Relaxed structures from a DFT study of these cases:
- bis(ethylcyclopentadienyl)ruthenium adsorbed on a full inhibitor layer of 3-hexyne (bound by hexyne + H* → C6H11*; 2.8 per nm²) on wurtzite CoO(0001) with 5.7 bridging OH per nm² (a model of cobalt's native oxide)
- the reaction Ru(EtCp)2 → C14H17Ru* + H* (by C-H scission, and then H2O leaves to the gas; Ru(EtCp)2 = bis(ethylcyclopentadienyl)ruthenium) at a full inhibitor layer of 3-hexyne (bound by hexyne + H* → C6H11*; 2.8 per nm²) on wurtzite CoO(0001) with 5.7 bridging OH per nm² (a model of cobalt's native oxide)
- the reaction O-[C6H11]* + Ru(EtCp)2 → O-Ru(EtCp)* + [C6H11]EtCp (Ru(EtCp)2 = bis(ethylcyclopentadienyl)ruthenium) at a full inhibitor layer of 3-hexyne (bound by hexyne + H* → C6H11*; 2.8 per nm²) on wurtzite CoO(0001) with 5.7 bridging OH per nm² (a model of cobalt's native oxide)
- the reaction O-H* + Ru(EtCp)2 → O-Ru(EtCp)* + EtCpH (Ru(EtCp)2 = bis(ethylcyclopentadienyl)ruthenium) at a full inhibitor layer of 3-hexyne (bound by hexyne + H* → C6H11*; 2.8 per nm²) on wurtzite CoO(0001) with 5.7 bridging OH per nm² (a model of cobalt's native oxide)
- bis(ethylcyclopentadienyl)ruthenium adsorbed on a full inhibitor layer of 3-hexyne (bound by hexyne + H* → C6H11*; 2.8 per nm²), less one molecule per cell, on wurtzite CoO(0001) with 5.7 bridging OH per nm² (a model of cobalt's native oxide)
- the reaction Ru(EtCp)2 → C14H17Ru* + H* (by C-H scission, and then H2O leaves to the gas; Ru(EtCp)2 = bis(ethylcyclopentadienyl)ruthenium) at a full inhibitor layer of 3-hexyne (bound by hexyne + H* → C6H11*; 2.8 per nm²), less one molecule per cell, on wurtzite CoO(0001) with 5.7 bridging OH per nm² (a model of cobalt's native oxide)
- the reaction O-H* + Ru(EtCp)2 → O-Ru(EtCp)* + EtCpH (Ru(EtCp)2 = bis(ethylcyclopentadienyl)ruthenium) at a full inhibitor layer of 3-hexyne (bound by hexyne + H* → C6H11*; 2.8 per nm²), less one molecule per cell, on wurtzite CoO(0001) with 5.7 bridging OH per nm² (a model of cobalt's native oxide)
- the reaction O-[C6H11]* + Ru(EtCp)2 → O-Ru(EtCp)* + [C6H11]EtCp* (Ru(EtCp)2 = bis(ethylcyclopentadienyl)ruthenium) at a full inhibitor layer of 3-hexyne (bound by hexyne + H* → C6H11*; 2.8 per nm²), less one molecule per cell, on wurtzite CoO(0001) with 5.7 bridging OH per nm² (a model of cobalt's native oxide)

They can include metastable forms and reference structures, such as a clean host or a free molecule. Learned potentials proposed many of the starting structures, and made any amorphous part.

A slab (C32Co48H64O56Ru), relaxed in r2SCAN+rVV10 with the first 40 atoms held:
201
Lattice="12.7368 0 0 -6.3684 11.0304 0 0 0 30" pbc="T T F"
H 1.754 0.906 6
H 8.122 0.905 6.001
H 0.161 3.662 6
H 6.529 3.664 6.001
H -1.429 6.42 6.001
H 4.937 6.42 6
H -3.023 9.176 6.001
H 3.343 9.177 6.001
O 1.616 0.841 6.953
O 7.983 0.842 6.953
O 4.662 0.851 7.036
O 11.029 0.853 7.035
O 0.023 3.599 6.952
O 3.07 3.609 7.035
O 6.391 3.6 6.953
O 9.437 3.61 7.036
O -1.568 6.356 6.953
O 1.477 6.366 7.035
O 4.799 6.357 6.953
O 7.845 6.368 7.035
O -3.161 9.113 6.953
O -0.115 9.124 7.035
O 3.206 9.114 6.953
O 6.253 9.125 7.036
Co -0.131 1.685 7.573
Co 6.237 1.686 7.574
Co -1.722 4.443 7.574
Co 4.645 4.444 7.575
Co -3.314 7.199 7.574
Co 3.053 7.201 7.575
Co -4.906 9.958 7.574
Co 1.461 9.959 7.574
Co 3.227 1.888 7.74
Co 9.595 1.89 7.74
Co 1.635 4.645 7.739
Co 8.002 4.647 7.74
Co 0.044 7.403 7.741
Co 6.411 7.405 7.74
Co -1.549 10.16 7.74
Co 4.818 10.162 7.739
O 6.335 1.821 9.532
O -0.099 1.892 9.526
O 4.759 4.537 9.506
O -1.689 4.632 9.521
O 3.185 7.334 9.521
O -3.209 7.35 9.528
O -4.833 10.144 9.501
O 1.566 10.065 9.514
O 3.214 1.795 9.685
O 9.525 1.883 9.696
O 1.589 4.553 9.691
O 7.938 4.646 9.701
O 0.023 7.323 9.713
O 6.39 7.397 9.695
O -1.561 10.124 9.686
O 4.764 10.17 9.705
Co 1.51 0.964 10.109
Co 4.778 6.381 10.119
Co -3.228 9.213 10.1
Co 7.919 0.877 10.159
Co 6.342 3.65 10.216
Co -0.116 3.731 10.197
Co 3.153 9.172 10.185
Co 3.206 3.645 10.321
Co -1.644 6.432 10.251
Co 1.64 6.404 10.322
Co 6.365 9.25 10.341
Co 4.804 0.92 10.41
Co 11.107 0.988 10.393
Co 9.52 3.728 10.388
Co 7.977 6.484 10.394
Co 0.014 9.193 10.358
O 1.433 0.991 12.028
O 4.906 6.151 12.017
O -3.286 9.236 12.008
O 7.992 0.688 12.066
O -0.206 3.846 12.129
O 3.201 9.065 12.12
O 6.433 3.564 12.152
O -1.599 6.44 12.203
O 3.222 3.583 12.273
O 9.509 3.752 12.349
O 1.769 6.32 12.311
O -0.03 9.165 12.32
O 6.344 9.268 12.32
O 4.827 0.926 12.39
O 11.046 1.015 12.399
O 7.985 6.533 12.388
Co -0.058 2.001 12.747
Co 0.106 7.258 12.697
Co -4.78 10.237 12.702
Co 1.532 4.428 12.817
Co 3.452 7.237 12.762
Co 6.279 7.358 12.829
Co -3.113 7.505 12.827
Co 6.523 1.745 12.86
Co 9.349 1.872 12.934
Co 4.866 4.44 12.893
Co 7.872 4.632 12.946
Co 1.665 9.995 12.901
Co 4.655 10.132 12.86
Co 3.053 1.763 12.964
Co -1.704 10.071 12.971
Co -1.678 4.709 13.131
O 1.278 2.765 14.062
O 4.837 7.527 14.148
O -3.477 11.02 14.069
O 7.894 1.989 14.265
O -2.072 8.506 14.273
H 2.968 5.538 14.416
H 2.125 8.603 14.559
H 5.552 3.077 14.72
O -0.061 6.958 14.718
H 4.814 8.342 14.667
O 7.33 4.971 14.818
H -0.868 7.565 14.758
O 4.353 10.139 14.821
H 11.185 2.203 14.865
H 7.896 2.74 14.872
H -0.415 6.067 14.937
H 0.94 2.95 14.95
C 5.14 4.063 14.974
H -2.588 8.863 15.005
H 7.463 9.131 14.978
C 2.013 9.625 14.965
C -1.921 4.428 15.123
H -0.102 9.668 15.062
H 3.296 3.094 15.303
C 2.875 0.169 15.418
C 10.707 3.007 15.419
C 6.164 4.965 15.355
C 2.87 5.176 15.447
H 0.797 0.565 15.538
H 4.902 0.634 15.495
C 3.251 10.102 15.476
H 1.824 4.913 15.605
C 3.798 3.988 15.682
H -3.632 6.902 15.711
C 0.731 9.857 15.747
C -5.265 9.513 16.006
H 0.675 10.928 15.965
C 3.993 0.508 16.084
H 3.093 6.042 16.075
C -4.827 10.975 16.056
C -2.686 5.067 16.187
H 5.037 6.531 16.249
H -1.968 7.062 16.255
C 5.96 5.989 16.447
C -2.899 6.528 16.438
H 6.777 6.708 16.364
H 6.458 9.401 16.389
C 9.841 2.791 16.535
H -4.597 8.883 16.596
H 3.898 3.816 16.76
H 9.529 1.85 16.948
H 0.643 7.983 16.85
C 3.407 10.485 16.923
H 10.569 0.196 17.007
C 9.442 4.066 17.007
C 0.451 9.045 17.017
H 1.58 0.275 17.094
H 1.58 2.749 17.184
Ru -1.16 3.884 17.217
H 5.656 2.289 17.31
H -0.601 9.152 17.299
H 2.484 10.9 17.331
H 4.76 8.836 17.358
H 1.361 5.439 17.471
C 4.095 0.8 17.557
H 3.062 8.447 17.635
C 3.811 9.235 17.721
H 6.251 0.704 17.802
C 0.865 3.27 17.807
C 5.438 1.42 17.936
H 3.296 1.486 17.863
H 8.814 4.246 17.865
C 5.92 5.391 17.857
C -3.36 6.858 17.855
H 1.048 9.375 17.869
H -0.254 0.642 17.991
C 0.758 4.691 17.957
H 6.761 4.719 18.034
H 5.005 4.83 18.042
H 8.351 6.541 18.039
H -3.308 7.934 18.038
H -2.425 10.92 18.152
H 5.968 6.191 18.599
H -2.719 6.365 18.587
C -0.101 2.655 18.671
H 3.931 9.482 18.777
C -0.307 1.197 18.93
C -0.267 4.963 18.903
H 5.444 1.741 18.979
H -0.57 5.943 19.237
H 11.416 1.05 19.316
C -0.796 3.713 19.343
H 1.729 0.751 19.547
C 0.711 0.63 19.922
H -1.592 3.573 20.061
H -5.83 10.596 20.095
H 0.649 1.147 20.881

A slab (C32Co48H64O56Ru), relaxed in r2SCAN+rVV10 with the first 40 atoms held:
201
Lattice="12.7368 0 0 -6.3684 11.0304 0 0 0 30" pbc="T T F"
H 1.754 0.906 6
H 8.122 0.905 6.001
H 0.161 3.662 6
H 6.529 3.664 6.001
H -1.429 6.42 6.001
H 4.937 6.42 6
H -3.023 9.176 6.001
H 3.343 9.177 6.001
O 1.616 0.841 6.953
O 7.983 0.842 6.953
O 4.662 0.851 7.036
O 11.029 0.853 7.035
O 0.023 3.599 6.952
O 3.07 3.609 7.035
O 6.391 3.6 6.953
O 9.437 3.61 7.036
O -1.568 6.356 6.953
O 1.477 6.366 7.035
O 4.799 6.357 6.953
O 7.845 6.368 7.035
O -3.161 9.113 6.953
O -0.115 9.124 7.035
O 3.206 9.114 6.953
O 6.253 9.125 7.036
Co -0.131 1.685 7.573
Co 6.237 1.686 7.574
Co -1.722 4.443 7.574
Co 4.645 4.444 7.575
Co -3.314 7.199 7.574
Co 3.053 7.201 7.575
Co -4.906 9.958 7.574
Co 1.461 9.959 7.574
Co 3.227 1.888 7.74
Co 9.595 1.89 7.74
Co 1.635 4.645 7.739
Co 8.002 4.647 7.74
Co 0.044 7.403 7.741
Co 6.411 7.405 7.74
Co -1.549 10.16 7.74
Co 4.818 10.162 7.739
O 6.335 1.82 9.532
O -0.099 1.89 9.527
O 4.758 4.535 9.507
O -1.689 4.631 9.521
O -3.208 7.349 9.527
O 3.186 7.332 9.522
O -4.833 10.144 9.501
O 1.566 10.063 9.514
O 3.214 1.794 9.685
O 9.525 1.882 9.695
O 1.588 4.551 9.691
O 7.938 4.645 9.701
O 0.025 7.321 9.713
O 6.39 7.396 9.695
O -1.561 10.123 9.686
O 4.763 10.169 9.705
Co 1.511 0.964 10.111
Co 4.779 6.378 10.12
Co -3.228 9.212 10.099
Co 7.92 0.875 10.158
Co 6.342 3.648 10.215
Co -0.116 3.729 10.196
Co 3.153 9.171 10.185
Co 3.206 3.643 10.323
Co -1.643 6.431 10.251
Co 1.641 6.402 10.323
Co 6.365 9.249 10.34
Co 4.804 0.919 10.409
Co 11.107 0.987 10.393
Co 9.521 3.727 10.388
Co 7.977 6.484 10.393
Co 0.014 9.191 10.357
O 1.433 0.993 12.03
O 4.906 6.149 12.018
O -3.286 9.235 12.007
O 7.991 0.685 12.064
O -0.207 3.846 12.129
O 3.2 9.063 12.12
O 6.433 3.563 12.151
O -1.601 6.437 12.204
O 3.222 3.58 12.275
O 9.509 3.749 12.349
O 1.769 6.317 12.312
O -0.03 9.161 12.319
O 6.344 9.267 12.319
O 4.828 0.924 12.39
O 11.046 1.013 12.399
O 7.985 6.532 12.387
Co -0.06 2.003 12.748
Co 0.105 7.254 12.697
Co -4.78 10.237 12.699
Co 1.531 4.425 12.82
Co 3.451 7.235 12.762
Co 6.278 7.357 12.828
Co -3.113 7.504 12.826
Co 6.524 1.744 12.859
Co 9.349 1.869 12.933
Co 4.866 4.438 12.895
Co 7.872 4.631 12.943
Co 1.664 9.994 12.901
Co 4.655 10.13 12.859
Co 3.056 1.761 12.966
Co -1.703 10.069 12.97
Co -1.68 4.707 13.133
O 1.275 2.768 14.067
O 4.836 7.528 14.146
O -3.476 11.018 14.067
O 7.893 1.985 14.264
O -2.071 8.504 14.272
H 2.981 5.551 14.434
H 2.127 8.602 14.559
H 5.557 3.072 14.721
O -0.062 6.954 14.717
H 4.812 8.345 14.663
O 7.335 4.963 14.816
H -0.869 7.562 14.756
O 4.352 10.14 14.82
H 11.161 2.201 14.866
H 7.897 2.738 14.868
H -0.417 6.063 14.936
H 0.934 2.955 14.953
C 5.144 4.059 14.976
H -2.584 8.863 15.005
H -5.234 9.109 14.974
C 2.012 9.623 14.964
C -1.927 4.429 15.126
H -0.104 9.663 15.063
H 3.296 3.095 15.297
C 2.872 0.163 15.416
C 10.691 3.009 15.422
C 6.17 4.96 15.355
H 0.792 0.552 15.52
H 4.897 0.629 15.502
C 2.881 5.178 15.461
C 3.248 10.106 15.475
H 1.833 4.917 15.614
C 3.803 3.983 15.683
H -3.624 6.912 15.715
C 0.73 9.853 15.746
C -5.265 9.502 15.998
H 0.671 10.924 15.966
C -4.834 10.966 16.046
C 3.987 0.5 16.087
H 3.107 6.034 16.1
C -2.687 5.072 16.19
H 5.058 6.544 16.234
H -1.96 7.064 16.259
H 6.445 9.39 16.343
C 5.97 5.988 16.444
C -2.892 6.534 16.442
H 6.799 6.694 16.365
C 9.825 2.799 16.538
H -4.616 8.881 16.618
H 3.904 3.798 16.76
H 0.647 7.978 16.848
C 3.402 10.496 16.92
H 10.558 0.214 17
H 9.505 1.86 16.95
C 9.436 4.076 17.011
C 0.454 9.039 17.016
H 1.563 0.271 17.083
H 1.57 2.735 17.18
Ru -1.166 3.88 17.219
H 5.642 2.279 17.331
H -0.598 9.144 17.302
H 2.475 10.906 17.324
H 4.773 8.868 17.376
H 1.362 5.424 17.48
C 4.083 0.786 17.562
H 3.078 8.454 17.63
C 3.814 9.253 17.725
H 6.239 0.691 17.81
C 0.858 3.256 17.805
C 5.425 1.404 17.949
H 3.283 1.47 17.868
H 8.807 4.26 17.868
C 5.908 5.397 17.856
C -3.352 6.866 17.858
H 1.053 9.369 17.867
H -0.267 0.631 17.983
C 0.756 4.677 17.961
H 6.73 4.704 18.04
H 4.977 4.862 18.039
H 8.358 6.551 18.045
H -3.298 7.942 18.04
H -2.439 10.902 18.152
H 5.973 6.199 18.594
H -2.711 6.373 18.591
C -0.11 2.642 18.668
H 3.916 9.504 18.782
C -0.32 1.184 18.924
C -0.267 4.949 18.91
H 5.428 1.716 18.994
H 11.401 1.04 19.307
C -0.8 3.699 19.345
H -0.563 5.929 19.25
H 1.713 0.729 19.543
C 0.693 0.611 19.916
H -1.594 3.559 20.065
H -5.852 10.577 20.087
H 0.632 1.127 20.876

A slab (C18Co48H46O56), relaxed in r2SCAN+rVV10 with the first 40 atoms held:
168
Lattice="12.7368 0 0 -6.3684 11.0304 0 0 0 27.5" pbc="T T F"
H 1.754 0.906 6
H 8.122 0.905 6.001
H 0.161 3.662 6
H 6.529 3.664 6.001
H -1.429 6.42 6.001
H 4.937 6.42 6
H -3.023 9.176 6.001
H 3.343 9.177 6.001
O 1.616 0.841 6.953
O 7.983 0.842 6.953
O 4.662 0.851 7.036
O 11.029 0.853 7.035
O 0.023 3.599 6.952
O 3.07 3.609 7.035
O 6.391 3.6 6.953
O 9.437 3.61 7.036
O -1.568 6.356 6.953
O 1.477 6.366 7.035
O 4.799 6.357 6.953
O 7.845 6.368 7.035
O -3.161 9.113 6.953
O -0.115 9.124 7.035
O 3.206 9.114 6.953
O 6.253 9.125 7.036
Co -0.131 1.685 7.573
Co 6.237 1.686 7.574
Co -1.722 4.443 7.574
Co 4.645 4.444 7.574
Co -3.314 7.199 7.574
Co 3.053 7.201 7.574
Co -4.906 9.958 7.574
Co 1.461 9.959 7.574
Co 3.227 1.888 7.74
Co 9.595 1.89 7.74
Co 1.635 4.645 7.739
Co 8.002 4.647 7.74
Co 0.044 7.403 7.741
Co 6.411 7.405 7.739
Co -1.549 10.16 7.74
Co 4.818 10.162 7.739
O -0.058 1.841 9.517
O 6.338 1.817 9.531
O 4.75 4.535 9.516
O -1.639 4.596 9.514
O -3.244 7.348 9.52
O 3.15 7.336 9.526
O -4.813 10.121 9.506
O 1.559 10.056 9.514
O 3.223 1.834 9.697
O 9.539 1.878 9.697
O 1.626 4.612 9.695
O 7.955 4.633 9.713
O 0.034 7.342 9.697
O 6.37 7.39 9.694
O -1.555 10.123 9.697
O 4.775 10.159 9.706
Co 1.555 0.938 10.127
Co 7.924 0.867 10.138
Co -0.028 3.692 10.134
Co -1.631 6.443 10.136
Co 4.744 6.386 10.107
Co -3.212 9.202 10.122
Co 6.337 3.645 10.205
Co 3.152 9.17 10.182
Co 6.376 9.241 10.345
Co 4.8 0.925 10.415
Co 11.129 0.978 10.381
Co 3.197 3.675 10.393
Co 9.553 3.721 10.372
Co 1.616 6.441 10.421
Co 7.949 6.478 10.391
Co 0.016 9.181 10.392
O 7.996 0.666 12.044
O 1.527 0.872 12.045
O 4.82 6.207 12.013
O -3.238 9.155 12.041
O -0.04 3.636 12.052
O 6.391 3.557 12.15
O -1.669 6.393 12.056
O 3.22 9.099 12.118
O 3.161 3.643 12.35
O -0.01 9.141 12.349
O 6.37 9.263 12.33
O 4.814 0.911 12.394
O 11.07 1.033 12.381
O 9.544 3.738 12.365
O 1.64 6.434 12.396
O 7.89 6.515 12.398
Co 6.519 1.721 12.827
Co 0.044 1.87 12.777
Co -1.531 4.627 12.768
Co 3.348 7.263 12.792
Co -3.155 7.392 12.778
Co 6.193 7.378 12.845
Co -4.719 10.141 12.767
Co 4.693 10.159 12.839
Co 9.355 1.85 12.884
Co 4.841 4.491 12.852
Co 7.858 4.614 12.898
Co 1.664 9.975 12.889
Co 3.061 1.771 13.012
Co 1.482 4.524 13.043
Co -0.118 7.272 13.028
Co -1.692 10.034 12.993
O 1.419 2.615 14.109
O -0.169 5.406 14.093
O -1.794 8.17 14.093
O -3.404 10.947 14.114
O 7.896 2.005 14.208
O 4.747 7.587 14.162
H 4.7 8.427 14.645
H 2.429 8.567 14.624
H 7.809 2.833 14.711
H 5.23 3.306 14.81
O 7.463 4.646 14.844
O 4.338 10.288 14.779
H 2.968 4.442 14.954
C 5.101 4.381 15
H -0.297 5.377 15.045
H -1.901 8.193 15.048
C 2.085 9.551 14.973
H 1.363 2.503 15.062
H -0.071 9.607 15.202
C 6.309 5.035 15.297
C 3.153 10.407 15.29
H -5.893 10.823 15.295
H 4.871 1.035 15.411
C -3.162 10.809 15.444
C 3.777 4.793 15.612
H 3.71 5.884 15.605
H -4.181 8.966 15.553
H 6.901 7.033 15.686
H 0.758 7.304 15.812
C 0.827 9.471 15.815
C 4.231 0.414 16.04
H 10.105 1.256 16.051
C -4.118 9.892 16.144
C 6.398 6.221 16.223
C 9.402 0.466 16.323
H 8.405 0.901 16.307
C -5.515 10.497 16.267
H 5.412 6.583 16.508
C 0.725 8.127 16.535
H 0.803 10.281 16.545
H 6.505 9.772 16.657
H 0.863 0.333 16.934
H 3.452 3.155 16.999
C 3.489 4.247 17.009
H -0.207 8.041 17.102
H -3.732 9.621 17.13
H 8.221 5.522 17.165
H 1.56 7.986 17.225
H 6.577 1.188 17.26
H 2.527 4.615 17.379
C 4.61 0.306 17.494
C 7.223 5.848 17.458
H 4.26 4.551 17.721
H -1.396 10.324 17.722
H 4.374 10.509 17.72
C 3.374 10.946 17.711
H 5.347 2.334 17.755
C 5.691 1.308 17.887
H 6.752 5.035 18.016
H 2.665 10.173 18.015
H 3.733 0.455 18.134
H 7.317 6.706 18.126
H 9.713 0.712 18.456
H 5.993 1.181 18.928

A slab (C32Co48H64O56Ru), relaxed in r2SCAN+rVV10 with the first 40 atoms held:
201
Lattice="12.7368 0 0 -6.3684 11.0304 0 0 0 30" pbc="T T F"
H 1.754 0.906 6
H 8.122 0.905 6.001
H 0.161 3.662 6
H 6.529 3.664 6.001
H -1.429 6.42 6.001
H 4.937 6.42 6
H -3.023 9.176 6.001
H 3.343 9.177 6.001
O 1.616 0.841 6.953
O 7.983 0.842 6.953
O 4.662 0.851 7.036
O 11.029 0.853 7.035
O 0.023 3.599 6.952
O 3.07 3.609 7.035
O 6.391 3.6 6.953
O 9.437 3.61 7.036
O -1.568 6.356 6.953
O 1.477 6.366 7.035
O 4.799 6.357 6.953
O 7.845 6.368 7.035
O -3.161 9.113 6.953
O -0.115 9.124 7.035
O 3.206 9.114 6.953
O 6.253 9.125 7.036
Co -0.131 1.685 7.573
Co 6.237 1.686 7.574
Co -1.722 4.443 7.574
Co 4.645 4.444 7.575
Co -3.314 7.199 7.574
Co 3.053 7.201 7.575
Co -4.906 9.958 7.574
Co 1.461 9.959 7.574
Co 3.227 1.888 7.74
Co 9.595 1.89 7.74
Co 1.635 4.645 7.739
Co 8.002 4.647 7.74
Co 0.044 7.403 7.741
Co 6.411 7.405 7.74
Co -1.549 10.16 7.74
Co 4.818 10.162 7.739
O -0.043 1.841 9.522
O 6.332 1.773 9.526
O -1.642 4.568 9.518
O 4.767 4.58 9.503
O -3.229 7.345 9.506
O 3.155 7.351 9.528
O -4.817 10.135 9.506
O 1.549 10.055 9.519
O 3.228 1.865 9.711
O 9.534 1.882 9.709
O 1.631 4.62 9.7
O 7.962 4.631 9.7
O 0.046 7.349 9.696
O 6.383 7.412 9.692
O -1.559 10.128 9.696
O 4.773 10.172 9.707
Co 1.567 0.942 10.145
Co 6.341 3.628 10.126
Co -0.019 3.691 10.146
Co -1.616 6.429 10.102
Co 4.758 6.422 10.124
Co -3.217 9.201 10.094
Co 7.929 0.857 10.163
Co 3.15 9.185 10.188
Co 4.791 0.918 10.432
Co 11.134 0.989 10.386
Co 3.227 3.72 10.39
Co 9.542 3.723 10.403
Co 1.626 6.451 10.425
Co 7.958 6.479 10.368
Co 0.006 9.184 10.401
Co 6.372 9.257 10.36
O 6.352 3.426 12.033
O -1.638 6.347 12.008
O 4.843 6.26 12.028
O -3.255 9.09 12.002
O 8.008 0.648 12.078
O 1.586 0.861 12.078
O -0.006 3.636 12.067
O 3.217 9.134 12.125
O 6.368 9.293 12.339
O 4.725 0.845 12.433
O 11.093 1.072 12.387
O 3.279 3.77 12.357
O 9.48 3.777 12.41
O 1.666 6.446 12.404
O 7.903 6.486 12.354
O -0.042 9.131 12.36
Co -3.148 7.325 12.744
Co 6.466 1.652 12.802
Co 0.086 1.875 12.794
Co -1.537 4.602 12.757
Co 3.369 7.298 12.792
Co -4.681 10.114 12.788
Co 3.093 1.88 12.87
Co 9.354 1.872 12.888
Co 4.984 4.545 12.885
Co 7.723 4.593 12.878
Co 6.247 7.385 12.898
Co 1.627 9.948 12.915
Co 4.694 10.188 12.858
Co 1.537 4.551 13.049
Co -0.12 7.239 13.02
Co -1.758 9.947 13.007
O 1.546 2.645 14.05
O -0.17 5.376 14.076
O -1.797 7.982 14.059
O 7.837 2.055 14.179
O 4.783 7.7 14.159
O 6.35 4.891 14.27
O -3.416 10.445 14.345
H 2.589 8.477 14.52
H 4.715 8.533 14.646
H 7.645 2.848 14.693
O 4.144 10.523 14.742
H 1.667 2.605 15.007
H -0.354 5.461 15.015
H -2.005 8.277 14.96
H 7.53 8.734 14.972
C 2.083 9.347 14.952
H 4.981 2.943 15.198
H 4.181 5.516 15.247
H 4.002 1.453 15.295
H 9.284 4.185 15.298
H 0.028 8.78 15.278
C 2.984 10.368 15.291
H 0.469 0.102 15.509
C -3.499 9.855 15.549
H 5.709 1.432 15.743
C 4.795 2.033 15.776
H 1.481 6.828 15.8
H -0.485 2.29 15.858
C 0.946 8.919 15.855
C -4.844 9.266 15.866
H -1.532 10.311 16.028
H 9.544 1.261 16.144
C 8.741 4.459 16.195
Ru 6.689 5.165 16.174
H 0.805 4.396 16.266
C 4.496 5.43 16.285
C -5.849 10.341 16.263
C 9.045 0.322 16.39
H 7.973 0.515 16.424
C -2.431 9.809 16.379
H 5.882 9.934 16.361
H -3.46 6.609 16.453
H 5.422 7.438 16.468
C 1.28 7.599 16.552
H 0.717 9.689 16.597
H -4.775 8.514 16.651
H 7.643 2.575 16.788
C -0.544 2.811 16.817
H -1.445 3.429 16.805
C 8.74 5.74 16.811
C 7.864 3.615 16.972
C 5.132 6.511 16.951
C 0.697 3.662 17.075
H 2.577 5.31 17.068
H 1.841 1.773 17.19
C 4.394 2.377 17.212
C 1.968 2.856 17.182
C 3.227 3.323 17.239
H 0.456 7.248 17.182
H 2.177 7.686 17.172
H -5.561 10.795 17.214
C 3.527 4.793 17.283
H -0.671 2.055 17.596
H -1.612 8.289 17.626
H 4.137 1.453 17.734
H 5.242 2.834 17.728
C -2.326 9.124 17.703
H 4.244 10.643 17.718
C 3.17 10.836 17.745
H 0.534 4.258 17.979
C 7.953 5.678 18.008
H -3.281 8.676 17.974
H 2.668 9.908 18.028
C 7.403 4.376 18.095
C 4.792 6.43 18.365
H 9.349 0.546 18.525
C 3.966 5.395 18.61
H -0.926 10.533 18.588
H 7.713 7.704 18.678
C -1.86 10.027 18.846
H 6.756 4.026 18.886
C 7.89 6.706 19.089
H 5.163 7.108 19.122
H -2.604 10.795 19.068
H -2.683 6.87 19.29
H 1.476 4.347 19.657
H 7.048 6.482 19.744
H -1.687 9.449 19.757
C -3.557 6.689 19.916
C 3.55 4.917 19.96
H 3.837 3.863 20.071
H 1.7 6.055 20.056
C 2.055 5.043 20.261
H 9.31 5.719 20.397
H 4.12 5.476 20.707
H -3.583 7.457 20.692
H 1.855 4.816 21.31
